Computed values

When ordered Cd₀.₂Hg₀.₄Zn₀.₄Se (R3m) (+1.2% biaxial strain in the (0001) plane) is calculated with PBEsol, the energy difference ΔE with respect to the unstrained lattice is 2.077 meV/atom and the mean in-plane stress σ∥ (positive = tensile) is 1.058 GPa.